Simulation summary

crystal  space group  case  theory  work function [eV]  measured
CoAl  -  thin (110)-oriented layer, roughly 10 Å in thickness, outermost Al sites occupied by Hf  r2SCAN+rVV10  4.31  -
TiNiGe2(010)  #31  11.8-Å-thick slab  PBE  3.99  -
CaF2-type NiSi2(111)  -  12.4-Å-thick slab  PBE  4.48  NiSi2 (Fm-3m): work function 5.03 eV
Ni3Ga  -  thin (111)-oriented layer, roughly 8 Å in thickness, outermost Ga sites occupied by Al  PBEsol  4.93  -